DFT results

gas-phase oxidative addition Ir(acac)(CO)2 + N2H4 → Ir(acac)(NH2)2(CO)2, acac: acetylacetonate; ωB97M-V//ωB97X-D3(BJ) (remark: spin-contaminated); quantum tunnelling correction factor at 100 °C from the Eckart model for the highest transition state: 1.3; quantum tunnelling correction factor at 200 °C from the Eckart model for the highest transition state: 1.2; quantum tunnelling correction factor at 300 °C from the Eckart model for the highest transition state: 1.1; quantum tunnelling correction factor at 400 °C from the Eckart model for the highest transition state: 1.1
Si(100)-(2×1), with one H on each dimer atom, carrying the product of Si-H* + MoCl5 → Si-MoCl4* + HCl, reaction MoCl4* + H2 → MoHCl3* + HCl, A = 1.18 nm² per cell; r2SCAN+rVV10 (remark: not checked against measurements); ETS − EIS, with the adsorbed state as initial state (IS): 0.82 eV; ΔE‡ relative to the separated reactants: 0.79 eV; energy of the adsorbed products relative to the separated reactants: 0.73 eV; net reaction energy with reactants and products at infinite separation: 0.95 eV; desorption energy of the gaseous by-product: 0.22 eV